With HSE06-D3(BJ)//r²SCAN+rVV10, we obtain for the reaction O-V(NMe2)3* + H2O → O-V(NMe2)2(OH)* + HNMe2 (co-reactant's ligand exchange; following O-H* + V(NMe2)4 → O-V(NMe2)3* + HNMe2; the grafted V is bonded to one O of the surface) on α-cristobalite SiO₂(101) terminated by 4.9 non-geminal single silanol groups per nm² (1.63 nm² cell) (remark: r2SCAN+rVV10 missed its lab check on barriers; the reference surface isn't in its lowest form; the reference surface relaxed to a lower form) a surface reaction barrier from the adsorbed reactant, E_act of 0.37 eV, an ETS relative to separated reactants of -0.16 eV, an energy barrier of the reverse surface reaction, from adsorbed products of 0.58 eV and an overall barrier height, largest energy difference between any state and a later, higher one, counting desorption of 0.61 eV.